{"formula": "a free-standing (111) film of 10 cation layers cut from polar orthorhombic (Pca21) ZrO2", "case": "polar axis c, with 1 × (F⁻ added on the positive face and O replaced by F on the negative face) per 46 Å² cell", "xc": "LDA on r2SCAN+rVV10 geometries", "remark": "not checked against measurements", "surface energy σ (mean of both faces, relative to the crystal and free HF and H2O at 0 K) [J/m2]": 0.96, "energy measured from bulk monoclinic (P21/c) and reservoirs of free HF and H₂O at 0 K [meV per cation]": 176.6, "parent-crystal ΔE vs. bulk monoclinic (P21/c) [meV per cation]": 40.1, "ΔE_rxn per surface charge pair for bare slab + HF → modified slab + H₂O [eV]": -4.209, "E_vac(P+ face) − E_vac(P− face) [eV]": 0.33}
{"formula": "M-phase (P21/c) Hf₀.₅Zr₀.₅O₂ (110) film with 8 layers of metal ions and vacuum on both sides", "case": "hafnium and zirconium occupying alternate planes, 3 H₂O added to each face of the 38 Å² cell", "xc": "PBEsol on r2SCAN+rVV10 geometries", "remark": "the same calculation in r2SCAN+rVV10 missed its lab check", "surface energy σ (mean of both faces, relative to the crystal and free H2O at 0 K) [J/m2]": -0.36, "adsorption energy per H₂O relative to the bare film (negative if favorable) [eV]": -1.440}
{"formula": "free-standing (100) slab of cubic (Fm-3m) HfO₂ with 6 cation layers", "case": "pristine surface, fixed symmetry", "xc": "HSE06 on r2SCAN+rVV10 geometries", "remark": "not checked against measurements; keeps its phase only while its symmetry is held", "surface energy σ (mean of both faces) [J/m2]": 2.50, "E − E(bulk monoclinic P21/c) [meV per cation]": 898.8, "absolute vacuum-level difference between the two surfaces [eV]": 0.00}